At the r²SCAN+D4 level, Hg3Ra5Sb [I4/mmm, #139] shows a density of 8.10 g/cm³, an energy above competing phases of 56 meV/atom and a states at Fermi level of 0.54 per eV per atom. According to r²SCANh, Ni10V3Si [C2/m, #12] has a density of 8.41 g/cm³ and an energy above competing phases of 45 meV/atom. According to r²SCAN+rVV10, AlNa3Te3 [Pnma, #62] has a density of 3.89 g/cm³ and a cohesive energy of 3.05 eV/atom. According to r2SCAN, cesium tin fluoride (CsSnF3) [Pm-3m, #221] has a density of 4.83 g/cm³ and a cohesive energy of 3.89 eV/atom. According to r²SCAN+rVV10, Be2GeSiP4 [I-42m, #121] has a density of 2.97 g/cm³ and a cohesive energy of 4.25 eV/atom. At the r2SCAN level, Mg4CsB3N6 [C2/m, #12] shows a density of 2.75 g/cm³, an energy above competing phases of 52 meV/atom and a cohesive energy of 4.90 eV/atom. According to r2SCAN, MgIn10Se8S8 [R-3m] has a density of 5.12 g/cm³, an energy above competing phases of 38 meV/atom and a cohesive energy of 3.33 eV/atom. At the r2SCAN level, Ga3CdY2Ge [P-3m1, #164] shows a density of 6.28 g/cm³, an energy above competing phases of 30 meV/atom, a cohesive energy of 3.72 eV/atom and a states at Fermi level of 0.36 per eV per atom. At the r2SCAN level, PtHf4C3 [P6_3/mmc, #194] shows a density of 13.91 g/cm³, an energy above competing phases of 80 meV/atom, a cohesive energy of 7.83 eV/atom and a states at Fermi level of 0.32 per eV per atom. According to r²SCAN+U, potassium nickel(IV) periodate (KNiIO6) [P312, #149] has a density of 4.13 g/cm³ and an energy above competing phases of 13 meV/atom. According to r2SCAN, SnOs4Nb4Sb3 [P-43m, #215] has a density of 11.24 g/cm³, an energy above competing phases of 15 meV/atom, a cohesive energy of 6.08 eV/atom and a states at Fermi level of 0.41 per eV per atom. At the r2SCAN level, Al4CuFe3 [P4/mmm, #123] shows a density of 5.56 g/cm³, an energy above competing phases of 28 meV/atom, a cohesive energy of 4.25 eV/atom and a states at Fermi level of 0.21 per eV per atom. According to r²SCAN+rVV10, Ta2NbO12P2F [P2_1/c, #14] has a density of 4.70 g/cm³, an energy above competing phases of 30 meV/atom and a cohesive energy of 6.51 eV/atom. At the r2SCAN level, CaHf2B6 [P6/mmm] shows a density of 8.05 g/cm³, an energy above competing phases of 40 meV/atom, a cohesive energy of 6.57 eV/atom and a states at Fermi level of 0.19 per eV per atom. At the r2SCAN level, VOsIrZn [P4/nmm] shows a density of 15.33 g/cm³, an energy above competing phases of 1 meV/atom, a cohesive energy of 5.71 eV/atom and a states at Fermi level of 0.15 per eV per atom. At the PBEsol level, Mo9Pd2Pt [C2/m] shows a density of 11.58 g/cm³, an energy above competing phases of 81 meV/atom and a states at Fermi level of 0.65 per eV per atom.